First-principles data

## CrWB8 (Pmn21), 2 + 2 superlattice
r2SCAN+rVV10 results
remark: doubtful: it includes the strain energy of another functional's geometry
energy of formation: -0.18 eV per atom

## ordered SnBiTe1.5Se1.5 (No. 6), (1,1) superlattice
rSCAN results
remark: doubtful: it includes the strain energy of another functional's geometry
energy of formation: -0.29 eV per atom

## ordered Mo0.5W0.5Pt2Co (No. 38), (1,1) superlattice
optB88-vdW results
net moment: 0.10 μB per atom

## CrB-type YGe (No. 63)
HSEsol+SOC results
volume: 22.0 Å³ per atom

## scheelite-type BaWO4
SevenNet-l3i5 (machine-learned potential) results
volume: 17.7 Å³ per atom

## W2Co5Ir5 (No. 51), (2,2) superlattice
SevenNet-0 (machine-learned potential) results
bulk modulus: 255 GPa

## CoInSn (P4/nbm), 2 + 2 superlattice
GGA-PBEsol results
density: 9.025 g/cm³
mean distance to the nearest neighbour: 2.663 Å
lattice constant a: 6.255 Å
lattice constant c: 11.00 Å
mean distance from Sn to its 15 nearest neighbours: 3.128 Å
mean distance from In to its 15 nearest neighbours: 3.169 Å

## IrPtAl2 (No. 164), (3,3) superlattice
GGA-PBEsol results
volume: 13.9 Å³ per atom

## Fe6RuIr (No. 187), (1,1) superlattice
SevenNet-0 (machine-learned potential) results
energy of formation: -0.08 eV per atom

## Pt2Mg3Ag3 (No. 166), (1,1) superlattice
GGA-PBEsol results
elastic Debye temperature: 268.5 K

## Ti2Zn3Rh3 (R-3m), 2 + 2 superlattice
OFR2 results
density of states within about 0.4 eV of the Fermi level: 0.607 states/eV per atom

## Sr2CaMgPb2 (Pmc21), 1 + 1 superlattice
GGA-PBEsol results
energy of formation: -0.56 eV per atom